MgZn<sub>2</sub>N<sub>2</sub> (space group P-3m1, #164), +2% (0001) biaxial strain, out-of-plane dimension fixed | hybrid DFT (HSE06) | calculated min. direct gap 1.326 eV
ordered In<sub>0.5</sub>Al<sub>0.5</sub>N (space group R3m, #160), (10-10)-plane biaxial strain: +3% | evGW0@r2SCAN | calculated min. direct gap 1.552 eV; vs experimental value: In0.5Al0.5N (alloy, wurtzite, P63mc): optical gap 2.56 eV (film, sputtered on sapphire, degenerate n-type 10^20-10^21 cm-3, Burstein-Moss shifted)
GeSi4 (space group C2/m) | DFT (LDA) | calculated min. direct gap 0.792 eV
Rh<sub>4</sub>Bi<sub>4</sub>Se<sub>3</sub>S (space group R3, #146), uniaxially strained by +1.6% along [11-20], zero transverse strain | rSCAN | calculated min. direct gap 0.799 eV
Mg<sub>2</sub>Cd<sub>3</sub>Se<sub>3</sub>Te<sub>2</sub> (space group R3m, #160), uniaxial [0001] strain of -2.4% | B1WC | calculated min. direct gap 1.281 eV
AlSiP (space group P3m1), -4.5% uniaxial strain along [0001], other dimensions held | GW (G0W0@r2SCAN) | calculated min. direct gap 2.413 eV
PbGe<sub>2</sub>Te<sub>3</sub> (space group Cm, #8) | DFT (LDA) | calculated min. direct gap 0.727 eV
Ba<sub>2</sub>F<sub>2</sub>ClBr (space group P4mm, #99) | hybrid DFT (HSE06) | calculated min. direct gap 6.446 eV
Lu4N2O3 (space group C2/m) | r2SCAN+D3(BJ)-ATM | calculated min. direct gap 2.424 eV
ordered Ge<sub>0.125</sub>Si<sub>0.875</sub> (space group Pm, #6) | MS-B86bl | calculated min. direct gap 0.734 eV
Ba<sub>3</sub>Sb<sub>2</sub>O<sub>8</sub> (space group R-3m, #166) | DSH+SOC | calculated min. direct gap 6.362 eV
ordered Ga<sub>0.25</sub>Al<sub>0.75</sub>Sb (space group R3m, #160) | HISS | calculated min. direct gap 1.619 eV
Li<sub>2</sub>TlSbO<sub>4</sub> (space group I-42m, #121) | DFT (LDA) | calculated min. direct gap 1.872 eV
Be<sub>2</sub>Sn<sub>2</sub>PAs<sub>3</sub> (space group C2, #5), (001)-plane biaxial strain: +3% | DSH | calculated min. direct gap 1.564 eV
NaC2O2 (space group C2/m) | DD-RSH-CAM | calculated min. direct gap 6.218 eV
Ga2O3 (space group R3m) | DFT-PBEsol | calculated min. direct gap 1.987 eV; vs experimental value: Ga2O3 (β, C2/m): smallest direct gap 4.9 eV (ARPES)